DFT results

formula; space group; system; theory; remark; result
Zr₃GeO₈; I-42m, no. 121; Ti_Ge center, substituted fraction x = 1/4; PBEsol+DMFT; -; "largest lasting magnetic moment of any d shell in the paramagnetic regime 0.000 Bohr magnetons; max. d-shell μ_inst 1.186 Bohr magnetons"
Ti₂SbTe₂; R-3m, no. 166; two-dimensional structure, 1 monolayer; PBEsol+DMFT; -; "largest lasting magnetic moment of any d shell in the paramagnetic regime 0.199 Bohr magnetons; max. d-shell μ_inst 1.600 Bohr magnetons; ratio of the quasiparticle effective mass to the band mass 1.231"
Mg₂TiIn₃S₈; R-3m, no. 166; -; PBEsol+DMFT; -; "largest lasting magnetic moment of any d shell in the paramagnetic regime 0.967 Bohr magnetons; max. d-shell μ_inst 1.490 Bohr magnetons"
SrNiGeN; P4/nmm, no. 129; -; PBEsol+DMFT; -; "largest lasting magnetic moment of any d shell in the paramagnetic regime 0.009 Bohr magnetons; max. d-shell μ_inst 0.680 Bohr magnetons; ratio of the quasiparticle effective mass to the band mass 1.016"
bcc V; -; -; PBEsol+DMFT; -; "largest lasting magnetic moment of any d shell in the paramagnetic regime 0.339 Bohr magnetons; max. d-shell μ_inst 1.931 Bohr magnetons; ratio of the quasiparticle effective mass to the band mass 1.349"
CoAg₂Al₂; I4mm, no. 107; -; PBEsol+DMFT; -; "largest lasting magnetic moment of any d shell in the paramagnetic regime 0.419 Bohr magnetons; max. d-shell μ_inst 1.407 Bohr magnetons; ratio of the quasiparticle effective mass to the band mass 1.580"
Han purple (BaCuSi₂O₆); I4/mmm, no. 139; neutral v_Si center, 40 atoms per supercell; PBEsol+DMFT; -; "largest lasting magnetic moment of any d shell in the paramagnetic regime 0.002 Bohr magnetons; max. d-shell μ_inst 0.159 Bohr magnetons"
LiFeSiO4; Pc; -; PBEsol+DMFT; -; "largest lasting magnetic moment of any d shell in the paramagnetic regime 4.706 Bohr magnetons; max. d-shell μ_inst 4.732 Bohr magnetons"
La₂RuCo₃; P6₃/mmc, no. 194; (10-10)-oriented surface, 8.9-Å-thick slab; PBEsol+DMFT; -; "largest lasting magnetic moment of any d shell in the paramagnetic regime 0.903 Bohr magnetons; max. d-shell μ_inst 1.621 Bohr magnetons; ratio of the quasiparticle effective mass to the band mass 1.929"
MnB₄; -; thin film exposing the (010) face, ca. 11 Å thick; PBEsol+DMFT; -; "largest lasting magnetic moment of any d shell in the paramagnetic regime 0.455 Bohr magnetons; max. d-shell μ_inst 1.942 Bohr magnetons; ratio of the quasiparticle effective mass to the band mass 1.585"
YNiF₅; C2/c, no. 15; (110)-oriented surface, 10.1-Å-thick slab; PBEsol+DMFT; not the ground state; "largest lasting magnetic moment of any d shell in the paramagnetic regime 1.935 Bohr magnetons; max. d-shell μ_inst 1.952 Bohr magnetons"
α-V₂O₅; Pmmn, no. 59; Se_O center (1-fold site), substituted fraction x = 1/20; PBEsol+DMFT; -; "largest lasting magnetic moment of any d shell in the paramagnetic regime 0.052 Bohr magnetons; max. d-shell μ_inst 1.561 Bohr magnetons"